Simulation summary

1. isolated Na⁰–Zn⁰ atom pair, zero of energy at infinitely separated atoms, lowest electronic state obtained: scalar-relativistic r²SCAN (remark: not checked against measurements) interaction energy at a separation of 0.45 Å 892.8 eV, interaction energy at a separation of 0.5 Å 656.0 eV, interaction energy at a separation of 0.6 Å 377.2 eV, interaction energy at a separation of 0.7 Å 231.7 eV, interaction energy at a separation of 0.8 Å 143.0 eV, interaction energy at a separation of 0.9 Å 87.18 eV
2. isolated F⁰–Zr⁰ atom pair, zero of energy at infinitely separated atoms, lowest electronic state obtained: scalar-relativistic LDA (remark: not checked against measurements) interaction energy at a separation of 0.15 Å 11779.1 eV, interaction energy at a separation of 0.2 Å 6913.7 eV, interaction energy at a separation of 0.25 Å 4347.3 eV, interaction energy at a separation of 0.3 Å 2843.3 eV, interaction energy at a separation of 0.35 Å 1931.1 eV, interaction energy at a separation of 0.4 Å 1360.6 eV
3. isolated Na⁰–Hf⁰ atom pair, zero of energy at infinitely separated atoms, lowest electronic state obtained: scalar-relativistic PBE0 (remark: not checked against measurements; lacks spin-orbit coupling, which matters here) interaction energy at a separation of 2.6 Å 0.157 eV, interaction energy at a separation of 2.8 Å -0.131 eV
4. an isolated pair of neutral Sc and Kr atoms, lowest electronic state found, relative to the separate atoms: scalar-relativistic MP2 (remark: not checked against measurements) interaction energy at a separation of 2.6 Å 0.609 eV, interaction energy at a separation of 2.8 Å 0.379 eV, interaction energy at a separation of 3 Å 0.243 eV, interaction energy at a separation of 3.25 Å 0.135 eV, interaction energy at a separation of 3.5 Å 0.066 eV
5. isolated Al⁰–Te⁰ atom pair, zero of energy at infinitely separated atoms, lowest electronic state obtained: scalar-relativistic ωB97M-V (remark: not checked against measurements) interaction energy at a separation of 1.8 Å 1.928 eV, interaction energy at a separation of 2 Å -1.461 eV, interaction energy at a separation of 2.2 Å -2.750 eV
6. isolated Fe⁰–Cd⁰ atom pair, zero of energy at infinitely separated atoms, lowest electronic state obtained: scalar-relativistic LDA (remark: not checked against measurements) interaction energy at a separation of 0.7 Å 580.4 eV, interaction energy at a separation of 0.8 Å 344.4 eV, interaction energy at a separation of 0.9 Å 215.3 eV, interaction energy at a separation of 1 Å 138.9 eV, interaction energy at a separation of 1.1 Å 90.25 eV, interaction energy at a separation of 1.2 Å 58.80 eV
7. isolated Ne⁰–I⁰ atom pair, zero of energy at infinitely separated atoms, lowest electronic state obtained: scalar-relativistic MP2 (remark: not checked against measurements) interaction energy at a separation of 0.5 Å 1032.7 eV, interaction energy at a separation of 0.6 Å 596.9 eV, interaction energy at a separation of 0.7 Å 369.8 eV, interaction energy at a separation of 0.8 Å 234.5 eV, interaction energy at a separation of 0.9 Å 146.4 eV, interaction energy at a separation of 1 Å 91.29 eV
8. isolated K⁰–Pt⁰ atom pair, zero of energy at infinitely separated atoms, lowest electronic state obtained: scalar-relativistic r²SCAN (remark: not checked against measurements; lacks spin-orbit coupling, which matters here) interaction energy at a separation of 1.6 Å 7.070 eV, interaction energy at a separation of 1.8 Å 1.257 eV, interaction energy at a separation of 2 Å -0.926 eV, interaction energy at a separation of 2.2 Å -1.719 eV